Simulation summary

We ran PET-MAD-S 1.6 (machine-learned potential) on WGeSiO6 (space group P2) (-2% biaxial strain in the (001) plane) and found that its E<sub>strained</sub> − E<sub>unstrained</sub> is 5.745 meV/atom and its ⟨σ<sub>∥</sub>⟩ (tension positive) is -2.968 GPa.
We ran PBE on rock salt sodium fluoride ((001) in-plane biaxial strain of -2%) and found that its E<sub>strained</sub> − E<sub>unstrained</sub> is 3.745 meV/atom and its ⟨σ<sub>∥</sub>⟩ (tension positive) is -2.357 GPa.
When a 2D sheet of Ga1 In5 Se6 (strained +1.2% along both in-plane axes) is calculated with PBE, the E<sub>strained</sub> − E<sub>unstrained</sub> is 1.586 meV/atom and the average in-plane stress (tensile positive) is 0.768 N/m.
When AlB2N3 (space group Cm) (+2.4% shear strain between [010] and [100]) is calculated with rev-vdW-DF2, the E<sub>strained</sub> − E<sub>unstrained</sub> is 0.874 meV/atom and the shearing stress is 1.336 GPa.
When In1 Ni2 Sb1 (space group Pmma) (+2% [001] uniaxial strain) is calculated with PET-OMat-S (machine-learned potential), the E<sub>strained</sub> − E<sub>unstrained</sub> is 1.510 meV/atom and the σ<sub>uniaxial</sub> (tensile > 0) is 1.404 GPa.
When CsLaS2 (space group R-3m) (+3% biaxial strain in the (0001) plane) is calculated with PBE, the E<sub>strained</sub> − E<sub>unstrained</sub> is 12.88 meV/atom and the ⟨σ<sub>∥</sub>⟩ (tension positive) is 2.153 GPa.
When h-boron nitride (under biaxial strain of +3% in the (0001) plane, other dimensions fixed) is calculated with rev-vdW-DF2, the E<sub>strained</sub> − E<sub>unstrained</sub> is 49.79 meV/atom and the ⟨σ<sub>∥</sub>⟩ (tension positive) is 27.79 GPa.
When ordered In<sub>0.25</sub>Al<sub>0.75</sub>N (space group P3m1) (under biaxial strain of +2% in the (0001) plane, other dimensions fixed) is calculated with PET-MAD-S 1.6 (machine-learned potential), the E<sub>strained</sub> − E<sub>unstrained</sub> is 12.40 meV/atom and the ⟨σ<sub>∥</sub>⟩ (tension positive) is 8.216 GPa.
We ran r2SCAN on TaW3Ag (space group Cm) (+1% uniaxial strain along [001]) and found that its E<sub>strained</sub> − E<sub>unstrained</sub> is 1.697 meV/atom and its σ<sub>uniaxial</sub> (tensile > 0) is 3.281 GPa.
We ran PET-OMat-S (machine-learned potential) on SnSi2Ge3 (space group I-4m2) (+3% biaxial strain in the (001) plane) and found that its E<sub>strained</sub> − E<sub>unstrained</sub> is 12.87 meV/atom and its ⟨σ<sub>∥</sub>⟩ (tension positive) is 2.770 GPa.
We ran PET-OMat-S+D3(BJ) (machine-learned potential) on rock salt magnesium selenide (-0.75% [110] uniaxial strain) and found that its E<sub>strained</sub> − E<sub>unstrained</sub> is 0.416 meV/atom and its σ<sub>uniaxial</sub> (tensile > 0) is -0.865 GPa.
We ran MEAM (force field) on Fe13 Mn3 (space group P4/mmm) (under biaxial strain of +1.5% in the (001) plane, other dimensions fixed) and found that its E<sub>strained</sub> − E<sub>unstrained</sub> is 5.783 meV/atom and its ⟨σ<sub>∥</sub>⟩ (tension positive) is 5.040 GPa.
We ran MACE-MPA-0 (machine-learned potential) on Mo1 O5 Re1 (space group Cc) ((100) in-plane biaxial strain of +2%) and found that its E<sub>strained</sub> − E<sub>unstrained</sub> is 6.641 meV/atom and its ⟨σ<sub>∥</sub>⟩ (tension positive) is 4.149 GPa.
When monoclinic ZrO2 (space group P21/c) (-0.8% biaxial strain in the (100) plane) is calculated with rigid-ion Morse (force field), the E<sub>strained</sub> − E<sub>unstrained</sub> is 2.141 meV/atom and the ⟨σ<sub>∥</sub>⟩ (tension positive) is -3.715 GPa.
We ran PET-OMAD-S (machine-learned potential) on Ca<sub>2</sub>CuO<sub>2</sub>Cl<sub>2</sub> (CCOC) (space group I4/mmm) ((001) in-plane biaxial strain of +1.2%) and found that its E<sub>strained</sub> − E<sub>unstrained</sub> is 2.691 meV/atom and its ⟨σ<sub>∥</sub>⟩ (tension positive) is 2.280 GPa.
We ran GFN1-xTB (tight binding) on Al1 As3 Ga3 Sb1 (space group P3m1) ((10-10) in-plane biaxial strain of -2.4%) and found that its E<sub>strained</sub> − E<sub>unstrained</sub> is 9.077 meV/atom and its ⟨σ<sub>∥</sub>⟩ (tension positive) is -2.421 GPa.
When ordered Sn<sub>0.5</sub>Si<sub>0.5</sub>O<sub>2</sub> (space group Pmn2<sub>1</sub>) (under biaxial strain of +1.5% in the (100) plane, other dimensions fixed) is calculated with rigid-ion Morse (force field), the E<sub>strained</sub> − E<sub>unstrained</sub> is 8.229 meV/atom and the ⟨σ<sub>∥</sub>⟩ (tension positive) is 8.347 GPa.
We ran PET-OMat-S (machine-learned potential) on Mn2SSe (space group P3m1) (-0.8% biaxial strain in the (10-10) plane) (remark: not the ground state) and found that its E<sub>strained</sub> − E<sub>unstrained</sub> is 0.873 meV/atom and its ⟨σ<sub>∥</sub>⟩ (tension positive) is -0.658 GPa.
When rutile (titanium(IV) oxide) ((001) in-plane biaxial strain of +0.5%) is calculated with GFN1-xTB (tight binding), the E<sub>strained</sub> − E<sub>unstrained</sub> is 0.332 meV/atom and the ⟨σ<sub>∥</sub>⟩ (tension positive) is 1.137 GPa.
We ran SevenNet-0 (machine-learned potential) on Ba<sub>3</sub>CdTa<sub>2</sub>O<sub>9</sub> (barium cadmium tantalate) (space group P-3m1) ((0001) in-plane biaxial strain of +0.75%) and found that its E<sub>strained</sub> − E<sub>unstrained</sub> is 1.188 meV/atom and its ⟨σ<sub>∥</sub>⟩ (tension positive) is 1.671 GPa.
We ran rigid-ion Morse (force field) on cubic barium titanium oxide (+1.5% [110] uniaxial strain) and found that its E<sub>strained</sub> − E<sub>unstrained</sub> is 2.007 meV/atom and its σ<sub>uniaxial</sub> (tensile > 0) is 3.309 GPa.
When Bi1 Li2 Nb1 O6 (space group R-3) ((0001) in-plane biaxial strain of +2.4%) is calculated with PBEsol, the E<sub>strained</sub> − E<sub>unstrained</sub> is 7.130 meV/atom and the ⟨σ<sub>∥</sub>⟩ (tension positive) is 4.391 GPa.
When a 2D sheet of Bi1 Sb1 Se3 (strained +4% along both in-plane axes) is calculated with PBE+D3(BJ), the E<sub>strained</sub> − E<sub>unstrained</sub> is 23.34 meV/atom and the average in-plane stress (tensile positive) is 3.067 N/m.
We ran PBE on Pb4 S1 Se1 Te2 (space group P2/m) (shear strain of +1.8% between the [100] and [010] directions) and found that its E<sub>strained</sub> − E<sub>unstrained</sub> is 0.849 meV/atom and its shearing stress is 0.474 GPa.
When Co1 Cu1 Ru2 (space group Pmmm) (under biaxial strain of +3% in the (001) plane, other dimensions fixed) is calculated with MACE-MPA-0 (machine-learned potential), the E<sub>strained</sub> − E<sub>unstrained</sub> is 32.89 meV/atom and the ⟨σ<sub>∥</sub>⟩ (tension positive) is 12.49 GPa.
We ran PBE on α-sodium vanadium trioxide (space group C2/c) ((001) in-plane biaxial strain of +1%) and found that its E<sub>strained</sub> − E<sub>unstrained</sub> is 0.218 meV/atom and its ⟨σ<sub>∥</sub>⟩ (tension positive) is 0.470 GPa.
When Bi<sub>2</sub>Te<sub>3</sub> (dibismuth tritelluride) (space group R-3m) ((0001) in-plane biaxial strain of -0.5%) is calculated with PBE+D3, the E<sub>strained</sub> − E<sub>unstrained</sub> is 0.366 meV/atom and the ⟨σ<sub>∥</sub>⟩ (tension positive) is -0.338 GPa.
When Ag1 Li1 Na6 S4 (space group C2/m) ((010) in-plane biaxial strain of +1%) is calculated with PET-OMat-S (machine-learned potential), the E<sub>strained</sub> − E<sub>unstrained</sub> is 0.807 meV/atom and the ⟨σ<sub>∥</sub>⟩ (tension positive) is 0.540 GPa.
When ordered Ta<sub>0.5</sub>Nb<sub>0.5</sub>W (space group P2/m) (under biaxial strain of +2% in the (001) plane, other dimensions fixed) is calculated with MACE-MPA-0 (machine-learned potential), the E<sub>strained</sub> − E<sub>unstrained</sub> is 24.40 meV/atom and the ⟨σ<sub>∥</sub>⟩ (tension positive) is 10.78 GPa.
We ran PBE+D3(BJ) on AlB2N2P (space group Cm) (-1% biaxial strain in the (001) plane) and found that its E<sub>strained</sub> − E<sub>unstrained</sub> is 1.603 meV/atom and its ⟨σ<sub>∥</sub>⟩ (tension positive) is -1.797 GPa.
We ran PBE on a 2D sheet of MoO<sub>3</sub> (molybdic oxide) (strained +0.5% along both in-plane axes) and found that its E<sub>strained</sub> − E<sub>unstrained</sub> is 0.145 meV/atom and its average in-plane stress (tensile positive) is 0.634 N/m.
When Cd2SeTe (space group P-4m2) (+2% biaxial strain in the (001) plane) is calculated with PBEsol, the E<sub>strained</sub> − E<sub>unstrained</sub> is 2.914 meV/atom and the ⟨σ<sub>∥</sub>⟩ (tension positive) is 0.797 GPa.